Computed values

PBE+D3(BJ) gives chlorine on the sulfur site (Cl_{S}) (next to 3 Zr) in MoZrS₄ in P6̄m2 (1 in 16) an energy of substitution of -0.79 eV.
GGA-PBEsol gives Ca substituting for Ba in BaTaO3 in Pm-3m (1 in 8) (remark: doubtful: it includes the strain energy of another functional's geometry) an energy of substitution of 0.79 eV.
DFT-LDA gives silicon on the aluminum site (Si_{Al}) in a sheet of AlN (1 in 16) an energy of substitution of 1.43 eV.
GGA-PBE predicts that Si substituting for P (next to 1 B) in GaB2P3 in P3m1 (1 in 12) (remark: doubtful: it includes the strain energy of another functional's geometry) has an energy of substitution of 1.05 eV.
r²SCAN+rVV10 predicts that carbon on the nitrogen site (C_{N}) (next to 1 Ge and 3 Zn) in ZnGeN₂ in P3m1 (1 in 18) (remark: doubtful: it includes the strain energy of another functional's geometry) has an energy of substitution of 3.08 eV.
GGA-PBE predicts that Si substituting for Ga (site 1 of 2) in Ga2AlAs3 in P3m1 (1 in 8) has an energy of substitution of 1.25 eV.
SevenNet-0 (machine-learned potential) predicts that S substituting for F in CaF2 in Fm-3m (1 in 32) has an energy of substitution of 5.83 eV.
GGA-PBE predicts that carbon on the boron site (C_{B}) in AlB2-type YB₂ (1 in 16) (remark: doubtful: it includes the strain energy of another functional's geometry) has an energy of substitution of 0.54 eV.
MS2 predicts that Pb substituting for Sb (site 1 of 2) in Ge2Sb2Te5 in Cm (1 in 8) (remark: doubtful: it includes the strain energy of another functional's geometry) has an energy of substitution of -0.15 eV.
DFT-LDA predicts that Si substituting for As in HZn2AsO5 in P-1 (1 in 4) (remark: doubtful: it includes the strain energy of another functional's geometry) has an energy of substitution of -2.68 eV.
r2SCAN meta-GGA predicts that antimony on the selenium site (Sb_{Se}) in ordered HgTe₀.₇₅Se₀.₂₅ in P4̄3m (1 in 4) (remark: doubtful) has an energy of substitution of 0.87 eV.
DFT-LDA predicts that P substituting for Ge (site 4 of 4) in Ge2Si5 in Imm2 (1 in 8) (remark: doubtful: it includes the strain energy of another functional's geometry) has an energy of substitution of 0.15 eV.
r2SCAN meta-GGA gives copper on the magnesium site (Cu_{Mg}) in AuAg₃Mg₄ in Im3̄m (1 in 16) (remark: doubtful) an energy of substitution of 0.90 eV.
r²SCAN+D4 gives Si substituting for As in wurtzite AlAs in P63mc (1 in 24) (remark: doubtful: it includes the strain energy of another functional's geometry) an energy of substitution of 2.57 eV.
RPBE predicts that Bi substituting for Co in CoNi2S4 in Fddd (1 in 4) (remark: doubtful: it includes the strain energy of another functional's geometry) has an energy of substitution of 2.05 eV.
r2SCAN meta-GGA gives tantalum on the tin site (Ta_{Sn}) in SnCs₂I₆ in Fm3̄m (1 in 4) an energy of substitution of -0.77 eV.
r²SCAN+SOC gives thallium on the cadmium site (Tl_{Cd}) in CdY₂S₄ in I4₁/amd (1 in 4) (remark: doubtful: it includes the strain energy of another functional's geometry) an energy of substitution of 1.44 eV.
TPSS predicts that selenium on the antimony site (Se_{Sb}) in AlInNSb in R3m (1 in 7) (remark: doubtful: it includes the strain energy of another functional's geometry) has an energy of substitution of -1.71 eV.
DFT-LDA gives zinc on the aluminum site (Zn_{Al}) (11-fold site) in Al₃Cu₂ in P3̄m1 (under +1.6% of biaxial strain in the (0001) plane, 1 in 27) (remark: doubtful: it includes the strain energy of another functional's geometry) an energy of substitution of -0.08 eV.
optB88-vdW gives bromine on the tellurium site (Br_{Te}) (site 1 of 4) in Mo₃WS₄Te₄ in P3m1 (1 in 12) (remark: doubtful: it includes the strain energy of another functional's geometry) an energy of substitution of 0.30 eV.
PET-OMat-S (machine-learned potential) predicts that As substituting for Si (next to 3 Ge, 2 Si and 5 W) in W2GeSi3 in Fdd2 (1 in 12) has an energy of substitution of 1.03 eV.
r2SCAN meta-GGA gives tantalum on the molybdenum site (Ta_{Mo}) in ordered W₀.₅Mo₀.₅O₃ in P4mm (1 in 4) (remark: doubtful: it includes the strain energy of another functional's geometry) an energy of substitution of -1.49 eV.
SevenNet-0 (machine-learned potential) gives arsenic on the germanium site (As_{Ge}) in PbGe in F4̄3m (1 in 16) an energy of substitution of -0.46 eV.
r2SCAN meta-GGA gives Bi substituting for Ti in BaSrTiZrO6 in F-43m (1 in 4) (remark: doubtful: it includes the strain energy of another functional's geometry) an energy of substitution of 8.29 eV.
GGA-PBE gives silicon on the antimony site (Si_{Sb}) in Ir₂SbAsS₂ in P2₁ (1 in 4) (remark: doubtful: it includes the strain energy of another functional's geometry) an energy of substitution of 0.04 eV.
r2SCAN meta-GGA predicts that silver on the cadmium site (Ag_{Cd}) in alpha-CdSO₄ (1 in 4) (remark: doubtful: it includes the strain energy of another functional's geometry) has an energy of substitution of 3.38 eV.
PBE+D3 predicts that germanium on the boron site (Ge_{B}) in AlBAs₂ in R3m (1 in 7) has an energy of substitution of -0.49 eV.
MACE-MPA-0 (machine-learned potential) gives chlorine on the sulfur site (Cl_{S}) in a sheet of TiHfS₂Se₂ (1 in 12) an energy of substitution of -0.96 eV.
GGA-PBE gives Ge substituting for Si (next to 1 Nb, 5 Pt and 2 Si) in NbPt2Si3 in Pmc21 (1 in 12) (remark: doubtful: it includes the strain energy of another functional's geometry) an energy of substitution of 0.49 eV.
GGA-PBEsol gives C substituting for N (site 6 of 8) in GeSi5N8 in Pm (1 in 16) an energy of substitution of 3.82 eV.
GGA-PBE gives mercury on the indium site (Hg_{In}) in zinc blende BiIn (1 in 16) (remark: doubtful) an energy of substitution of 0.38 eV.
GGA-PBEsol gives S substituting for N (next to 3 In and 3 Sc) in Sc2InN3 in P-3m1 (1 in 12) (remark: doubtful: it includes the strain energy of another functional's geometry) an energy of substitution of 1.47 eV.